GFN1-xTB (tight binding) predicts that monoclinic ordered Sn0.125Si0.875 (space group Pm) has a softest optical mode frequency at q = 0 (negative if unstable) of 42.48 1/cm.
LDA gives orthorhombic Ti2TaNi6Pt3 (space group Pmm2) a formation energy per atom of -0.56 eV atom⁻¹.
PBE predicts that monoclinic GeSi2O6 (space group C2) has a formation energy per atom of -2.39 eV atom⁻¹.
MACE-MPA-0 (machine-learned potential) gives Mn2AlTaO6 (space group Fm-3m) (remark: not the ground state) an atomic volume of 11.4 Å³/atom.
RPBE predicts that NiCoS2 (space group P-3m1) has an average DOS within approximately ±0.2 eV of the Fermi level of 0.848 states/eV per atom and a Fermi velocity averaged over the Fermi surface of 3.073 10⁵ m/s.
PBEsol gives orthorhombic WMoMnB2 (space group Cmmm) an average DOS within approximately ±0.2 eV of the Fermi level of 0.499 states/eV per atom, a near-EF spin polarization of 9.67 % and a largest local spin magnetic moment μ_spin of 1.836 μ_B.
r2SCAN+rVV10 predicts that Ge2BiSbTe5 (space group R3m) has a formation energy per atom of -0.11 eV atom⁻¹.
PBEsol gives KEuPd5Zn5 (space group Cmm2) a net magnetization of 0.57 μB per atom.
PBE gives tetragonal Co2NCl (space group P-4m2) an atomic volume of 12.9 Å³/atom.
SCAN predicts that tetragonal ordered Sc0.25In0.25Al0.5N (space group P4/mmm) has an atomic volume of 10.4 Å³/atom.
LDA predicts that orthorhombic VHf2NbO8 (space group Cmm2) has an atomic volume of 11.3 Å³/atom.
PET-MAD-S 1.6+D3(BJ) (machine-learned potential) predicts that tetragonal ordered Ba0.5Ca0.5TiO3 (space group P4/mmm) has a softest optical mode frequency at q = 0 (negative if unstable) of -124.9 1/cm.
GW (G0W0@PBE) gives rhombohedral ordered RuGe0.25Si0.75 (space group R3) (+1.5% uniaxial strain along [0001]) (remark: doubtful: the step to a band edge, which was taken from another method's bands, may not hold here) a computed minimum direct energy gap of 0.342 eV.
PBEsol predicts that IrCu2 (space group P-3m1) (-4.5% biaxial strain in the (0001) plane) has an average DOS within approximately ±0.2 eV of the Fermi level of 0.546 states/eV per atom and an elastic strain energy of 99.19 meV per atom.
PBE predicts that rh-indium sesquioxide (+2% biaxial strain in the (0001) plane) has an elastic strain energy of 9.050 meV per atom and a mean in-plane stress σ∥ (positive = tensile) of 5.577 GPa.
PBE gives hexagonal Na2ZrWS4 (space group P-6m2) (+0.5% biaxial strain in the (11-20) plane) an atomic volume of 19.1 Å³/atom.
GFN1-xTB (tight binding) gives rhombohedral V5CN4 (space group R-3m) an atomic volume of 8.4 Å³/atom.
EAM (force field) predicts that rhombohedral Pt4Au3 (space group R3m) (+3% uniaxial strain along [0001]) has an atomic volume of 17.0 Å³/atom.
PET-OMAD-S (machine-learned potential) predicts that Ti3VSi2Ge2 (space group Pmmm) (at 12 GPa) has a softest optical mode frequency at q = 0 (negative if unstable) of 32.27 1/cm.
TASK gives tetragonal In2GaP3 (space group I-4m2) (-3% biaxial strain in the (110) plane, other dimensions held) a computed energy gap of 2.10 eV.
PBE predicts that monoclinic ordered Cd0.25Zn0.75Se0.75Te0.25 (space group Cm) (-2.4% uniaxial strain along [010]) (remark: doubtful: the gap is so narrow that the bands may be crossed or inverted) has a computed minimum direct energy gap of 0.104 eV.
rev-vdW-DF2 gives trigonal NbWSe3Te (space group P3m1) (-1% uniaxial strain along [1-100]) an atomic volume of 22.2 Å³/atom.
rSCAN predicts that monoclinic ordered HfPtS3.5Se0.5 (space group Cm) has a computed minimum direct energy gap of 1.013 eV.
PBE predicts that hexagonal ordered Ta0.5Nb0.5N (space group P-6m2) (-1.2% biaxial strain in the (0001) plane) has an atomic volume of 10.8 Å³/atom.